First-principles data

Calculations on H2 adsorbed on Al/Ni-terminated NiAl(110) precovered with 8.5 Cl per nm² (0.94 nm² cell) with rev-vdW-DF2 (remark: a rough estimate, and no saddle) yield an energy to press the molecule through the layer, relative to the gas of 0.78 eV.